{"compound": "GeSb₂Te₄ (GST124)", "space_group": "R-3m", "system": "(10-11) slab, 11.0 Å thick layer", "method": "GGA-PBE", "work function Φ [eV]": 4.8}